tantalum solute at the Σ3[1-10](112) symmetrical tilt grain boundary in body-centered cubic molybdenum, one impurity atom per 0.73 nm² by DFT (r2SCAN) (remark: only its sign was checked against measurements) -> effect of solute on work of separation, per solute atom, Rice-Wang (positive = cohesion-enhancing, negative = embrittling), ground-state solute site on either fracture surface -0.01 eV, segregation-induced change in ideal work of fracture per unit area, solute at its most stable site on either fracture surface 0.00 J/m2
Mn at the Σ9 (114)[1-10] symmetric tilt grain boundary in fcc Cu, one solute atom per 1.08 nm² by DFT (PBEsol) (remark: only its sign in r2SCAN was checked against measurements) -> effect of solute on work of separation, per solute atom, Rice-Wang (positive = cohesion-enhancing, negative = embrittling), ground-state solute site on either fracture surface 0.20 eV